Simulation summary

diamond cubic Si [Fd-3m], selenium at a substitutional site paired with the nickel interstitial, charge +1, spin 1/2, about Cs symmetry, nucleus: Ni with 5 Si at 2.31 to 2.41 Å and 1 Se at 2.43 Å, part of the defect, 4.6 Å from the atom with the most spin by DD-PBE0 on HSE06 geometries (remark: not checked against measurements; probably depends on the cell's size) => quadrupole coupling eQVzz/h of ⁶¹Ni -5.74 MHz